We ran DFT-PBEsol on Cd2K2SSeTe (Cm, monoclinic) ((001) biaxial strain, ε_∥ = +1.5%, ε_⊥ = 0) and found that its m_e* is 0.19 m_0.

When Ba2Mg2Sb3 (C2/m, monoclinic) (under uniaxial strain of +1% in the [001] direction, other dimensions fixed) is calculated with hybrid DFT (HSE06), the average distance from each atom to its closest neighbor is 3.059 Å, the shortest Mg–X distance (X in the first shell) is 2.830 Å and the longest Mg bond length in the first coordination shell is 3.036 Å.

We ran rVV10 on Br5IMg2Mn (Cm, monoclinic) (opposite spins on successive (110) layers) and found that its net spin moment is 0.00 μB/atom.

When Al2F5Pd (P4/mmm, tetragonal) is calculated with vdW-DF-cx, the calculated band gap is 0.00 eV.

When AgMoPd4 (Pmmm, orthorhombic) (biaxial ε_∥ = +2.4%, (010) plane) is calculated with DFT (r2SCAN), the mean atomic volume is 15.6 A^3/atom.

We ran DFT (r2SCAN) on O2SbSc2 (I4/mmm, tetragonal) and found that its average DOS within approximately ±0.2 eV of the Fermi level is 0.116 states/eV per atom.

When AsCuLaMgP (Cm, monoclinic) is calculated with HSEsol, the calculated minimum vertical band gap is 1.710 eV.

We ran HSE06+D3(BJ) on Mo3Se8V (P-6m2, hexagonal) and found that its largest on-site spin moment is 1.262 μB.

When Al4CoNiRh2 (P4/mmm, tetragonal) is calculated with DFT (r2SCAN), the mean atomic volume is 12.4 A^3/atom.

When Mg5SSeTe3 (R3m, rhombohedral) is calculated with DFT (r2SCAN), the formation energy is -1.21 eV per atom.

When Mg4SSe2Te (I-42m, tetragonal) is calculated with AM05, the shear modulus (VRH average) is 15.32 GPa, the VRH-averaged elastic modulus E is 41.25 GPa, the C11 is 57.03 GPa, the C12 is 38.68 GPa and the C13 is 38.85 GPa.

When AlAs3B3N (P3m1, trigonal) is calculated with hybrid DFT (HSE06), the mean atomic volume is 13.6 A^3/atom.